Computed values

DFT-PBE run on ScNbO4 (space group P-4m2) finished: E_f = -2.96 eV per atom
AM05 run on LaTaO4 (space group P-4m2), fixed LuTaO4 cell finished: computed electronic band gap = 1.40 eV